DFT results

Q: What does harmonic transition-state theory on RPBE//rev-vdW-DF2 give for Al(CH$_3$CH(CH$_2$)CH$_3$)3* + CuI* → Al(CH$_3$CH(CH$_2$)CH$_3$)3I* + Cu* on the Al-terminated θ-CuAl$_2$(001) surface (remark: the surface itself rearranges; only an estimate, as no saddle converged; further bonds break past the saddle)?
A: The log10 of the backward rate constant in s⁻¹ (300 °C, per site at unit coverages) is -0.9.